Calculations on the transition state for diffusion of O into the TiN(100) surface (O coverage 1.4 × 10¹⁴ cm⁻², lowest-energy adsorption site ↔ lowest-energy subsurface site no deeper than 2.15 Å) with rev-vdW-DF2 yield a z(O) − z(top atoms of clean surface) of 0.24 Å, a shortest O–N distance of 1.50 Å, a shortest O–Ti distance of 2.09 Å and an O Bader charge of -0.98 e.